Simulation summary

PET-OMAD-S (machine-learned potential) gives V4AlB5 [Amm2] (at 4.5 GPa) a volume of 9 Å^3/atom. SOGGA predicts that Au₄La₂Pd₃ [Fmmm] (-2% (100) biaxial strain) has a density of states N(E) averaged over approximately EF ± 0.2 eV of 0.406 states/eV per atom.